Calculated properties

Formula  Space group  System  Functional  Result
CsSnFBr2  P2_1/m  at 1.5 GPa  hybrid DFT (HSE06)  a 8.426 Å; b-axis length 4.356 Å; lattice parameter c 8.573 Å; calculated density 4.762 g cm⁻³; mean nearest-neighbor separation 2.611 Å; minimum first-shell coordination distance d_min of Br 2.971 Å
Cd4Se3Te  R3m  -  DFT (r2SCAN)  a 4.413 Å; lattice parameter c 43.23 Å; calculated density 5.564 g cm⁻³; mean nearest-neighbor separation 2.675 Å